Simulation summary

Calculations on the gas-phase oxidative addition RuCl4 + HI → RuHCl4I with PBE0-D3(BJ)//ωB97X-D3(BJ) (remark: the same calculation in ωB97M-V missed its lab check on activation energies; a ground state's spin is unsure; spin-contaminated; a far lower saddle may exist) yield an activation enthalpy at 298 K (from separated reactants, triplet path) of 107.0 kJ/mol.
Calculations on the exchange reaction WHF₅(g) + SiH₄(g) → WH₂F₄(g) + SiH₃F(g) with ωB97M-V//ωB97X-D3(BJ) (remark: not checked against measurements) yield an activation enthalpy at 298 K (from separated reactants, singlet path) of 23.8 kJ/mol.
Calculations on the protolysis reaction HfI₄(g) + CH₃CH(CH₃)OH(g) → Hf(CH₃CH(CH₃)O)I3(g) + HI(g) with PW6B95-D3(BJ)//ωB97X-D3(BJ) (remark: the same calculation in ωB97M-V missed its lab check on activation energies) yield an activation enthalpy at 298 K (from separated reactants, singlet path) of -3.6 kJ/mol.
With ωB97M-V//ωB97X-D3(BJ), we obtain for the gas-phase protolysis Rh(CH2CHCH2)3 + CH3CH2OH → Rh(CH2CHCH2)2(CH3CH2O) + CH3CHCH2 (remark: this method missed its lab check on activation energies; the saddle lies below the separated products) an activation enthalpy at 298 K (from separated reactants, singlet path) of 50.2 kJ/mol.
With ωB97M-V//ωB97X-D3(BJ), we obtain for the gas-phase ligand exchange Sn(N(CH₃)₂)4 + BH₃ → SnH(N(CH₃)₂)3 + BH₂N(CH₃)₂ (remark: not checked against measurements) an activation enthalpy at 298 K (from separated reactants, singlet path) of -109.8 kJ/mol.
Calculations on the gas-phase conversion of BH(CH₃)₂ to BH₂CH₃ via protonolysis by H₂ with release of CH₄ with ωB97M-V//ωB97X-D3(BJ) (remark: this method missed its lab check on activation energies) yield an activation enthalpy at 298 K (from separated reactants, singlet path) of 99.9 kJ/mol.
With PW6B95-D3(BJ)//ωB97X-D3(BJ), we obtain for the gas-phase oxidative addition Ru(cod)(CO)2 + SiH2Cl2 → Ru(SiH2Cl)(cod)Cl(CO)2 (cod: 1,5-cyclooctadiene) (remark: the same calculation in ωB97M-V missed its lab check on activation energies) an activation enthalpy at 298 K (from separated reactants, singlet path) of -14.0 kJ/mol.
With r2SCAN-D4//ωB97X-D3(BJ), we obtain for the gas-phase oxidative addition Ir(EtCp)(CO) + HCl → IrH(EtCp)Cl(CO) (remark: the same calculation in ωB97M-V missed its lab check on activation energies; strong spin-orbit coupling is left out) an activation enthalpy at 298 K (from separated reactants, triplet path) of -6.8 kJ/mol.